Simulation summary

When Mg3AsI3 (space group P-3m1) is calculated with DFT-r2SCAN, the magnetic moment is 0.00 μB per atom. We ran r²SCAN+rVV10 on CsY30N30 (space group C2/m) and found that its magnetic moment is 0.00 μB per atom.